Computed values

- thermal ALD of NiAl on Al-terminated NiAl(100) from Ni(iPr-dad)2, then AlH3(N(CH3)3), doses: 10 Pa for 2 s then 100 Pa for 10 s, with 5 s purges, iPr-dad: 1,4-diisopropyl-1,4-diazabutadiene: a mean-field microkinetic model on RPBE//rev-vdW-DF2 (worse than guessing on published processes) (remark: this model missed its lab check; the model has no sink for the precursor's carbon, so any that stays limits growth; the cycles deposit an excess of the co-reactant's metal; the co-reactant alone keeps depositing its own metal) net number of Al atoms deposited per unit area per cycle at 100 °C 830 atoms/nm², net number of Ni atoms deposited per unit area per cycle at 100 °C 0.00 atoms/nm², net number of Al atoms deposited per unit area per cycle at 200 °C 70000 atoms/nm², net number of Ni atoms deposited per unit area per cycle at 200 °C 0.00 atoms/nm², net number of Al atoms deposited per unit area per cycle at 300 °C 1e+06 atoms/nm², net number of Ni atoms deposited per unit area per cycle at 300 °C 0.00 atoms/nm²